First-principles data

double perovskite Ba<sub>2</sub>YNbO<sub>6</sub>, (111) biaxial strain, ε = +1% by LAK (remark: doubtful: the result may have an error that comes from the set-up or the analysis) → harmonic average of the effective mass of holes over crystal directions 1.583 mₑ
Si<sub>2</sub>C<sub>3</sub> (I-4m2), ε_[001] = +1.2%, uniaxial by GFN1-xTB (tight binding) → harmonic average of the effective mass of holes over crystal directions 0.978 mₑ, strain energy per atom 1.416 meV per atom, uniaxial tensile stress (negative in compression) 3.819 GPa
HfZrO4 (Pc) by SCAN (remark: doubtful) → harmonic average of the effective mass of holes over crystal directions 2.438 mₑ
CsLuSn<sub>2</sub>O<sub>6</sub> (Amm2), under 1.5 GPa pressure by DFT (PBEsol) → harmonic average of the effective mass of holes over crystal directions 1.839 mₑ